In3Ga3Sb2P4 (Cm), -1.6% biaxial strain in the (001) plane by DFT-r2SCAN => energy relative to the unstrained cell 5.025 meV/atom, mean in-plane stress, positive in tension -2.015 GPa
RuAl₂ (#70), +1% equibiaxial strain in (100), other strain components zero by r2SCAN+SOC => energy relative to the unstrained cell 3.839 meV/atom, mean in-plane stress, positive in tension 4.366 GPa
ordered Ga₀.₇₅Al₀.₂₅N (#156), -2.4% (0001) biaxial strain by DFT-PBEsol => energy relative to the unstrained cell 18.54 meV/atom, mean in-plane stress, positive in tension -11.39 GPa
CaF₂ (#225), +1% (110) biaxial strain by N12 => energy relative to the unstrained cell 0.772 meV/atom, mean in-plane stress, positive in tension 1.399 GPa
Mg₂ZnN₂ (#139), uniaxial strain ∥ [100]: +1% by vdW-DF-C09 => energy relative to the unstrained cell 0.934 meV/atom, uniaxial stress, positive in tension 2.486 GPa
In4NSbPAs (Cm), -0.75% uniaxial strain along [010] by PET-OMat-S+D3(BJ) (machine-learned potential) => energy relative to the unstrained cell 0.282 meV/atom, uniaxial stress, positive in tension -0.443 GPa
cubic Na₃Sb (#225), +1.5% (001) biaxial strain by DFT (LDA) => energy relative to the unstrained cell 0.382 meV/atom, mean in-plane stress, positive in tension 0.276 GPa
ordered In₀.₆Ga₀.₂Al₀.₂Sb (#160), [0001]–[11̄00] shear strain: +3% by DFT-r2SCAN => energy relative to the unstrained cell 2.062 meV/atom, shear stress 0.667 GPa
GaAl₄N₂As₃ (#160), +0.75% (0001) biaxial strain by PET-MAD-S 1.6 (machine-learned potential) => energy relative to the unstrained cell 1.090 meV/atom, mean in-plane stress, positive in tension 1.313 GPa
Cs₂SrCdCl₆ (#225), -0.8% (110) biaxial strain by mBEEF => energy relative to the unstrained cell 0.915 meV/atom, mean in-plane stress, positive in tension -0.375 GPa
In₂GaP₂As (#119), -1.5% (001) biaxial strain by GFN1-xTB (tight binding) => energy relative to the unstrained cell 2.805 meV/atom, mean in-plane stress, positive in tension -1.204 GPa
NaAl₂S₃I (#8), -0.75% (001) biaxial strain by MACE-MPA-0 (machine-learned potential) => energy relative to the unstrained cell 0.599 meV/atom, mean in-plane stress, positive in tension -0.484 GPa
Cs₂K₂ZnP₂ (#166), +1.5% (112̄0) biaxial strain by DFT-PBEsol => energy relative to the unstrained cell 1.649 meV/atom, mean in-plane stress, positive in tension 0.462 GPa
3R-WS2 (R3m), -0.5% uniaxial strain along [11-20] by GFN1-xTB (tight binding) (remark: doubtful: it relaxed to a cell whose proportions differ from the given one's by over 8%) => energy relative to the unstrained cell 0.261 meV/atom, uniaxial stress, positive in tension -1.006 GPa
Sr2CdSb2 (Cmc21), +1% uniaxial strain along [001], other dimensions held by PET-MAD-S 1.6 (machine-learned potential) => energy relative to the unstrained cell 0.335 meV/atom, uniaxial stress, positive in tension 0.323 GPa
chalcopyrite CuGaTe₂, uniaxial strain ∥ [100]: +1% by DFT-r2SCAN => energy relative to the unstrained cell 0.420 meV/atom, uniaxial stress, positive in tension 0.499 GPa
Sr₂SiF₈ (#12), uniaxial strain ∥ [001]: +3% by DFT-r2SCAN => energy relative to the unstrained cell 4.268 meV/atom, uniaxial stress, positive in tension 3.142 GPa
bixbyite In2O3 (Ia-3), +3% biaxial strain in the (111) plane by DFT-r2SCAN => energy relative to the unstrained cell 17.74 meV/atom, mean in-plane stress, positive in tension 6.982 GPa
Mg₂AgAlSe₄ (#121), +2.4% (001) biaxial strain by BEEF-vdW => energy relative to the unstrained cell 4.017 meV/atom, mean in-plane stress, positive in tension 0.997 GPa
BaSi2 (P6/mmm), +0.5% uniaxial strain along [11-20] by MACE-MPA-0 (machine-learned potential) => energy relative to the unstrained cell 0.075 meV/atom, uniaxial stress, positive in tension 0.193 GPa
La₂O₂Te (#139), uniaxial strain ∥ [110]: +2.25%, transverse dimensions constant by DFT-PBEsol => energy relative to the unstrained cell 4.783 meV/atom, uniaxial stress, positive in tension 3.252 GPa
chalcopyrite AgAlS₂, +1.2% (001) biaxial strain by DFT-PBEsol => energy relative to the unstrained cell 1.165 meV/atom, mean in-plane stress, positive in tension 0.766 GPa
Se (P3121), +0.75% shear strain between [11-20] and [0001] by vdW-DF2 => energy relative to the unstrained cell 0.095 meV/atom, shear stress 0.130 GPa
rock-salt MgSe, uniaxial strain ∥ [111]: -3%, transverse dimensions constant by DFT (LDA) => energy relative to the unstrained cell 7.367 meV/atom, uniaxial stress, positive in tension -3.961 GPa